Computed values

NdHBr₂ (space group P6₃/mmc), (0001) surface plane / r2SCAN+rVV10 / γ_surf: 0.11 J m⁻²
CsAs₂Te₄ (space group P1), (011) surface plane / r2SCAN+rVV10 / γ_surf: 0.23 J m⁻²